DFT results

Crystal; Space group; Functional; VB1–VB2 splitting [eV]
Ba₂Sr₂BiSbO; No. 107; r2SCAN+rVV10; 0.00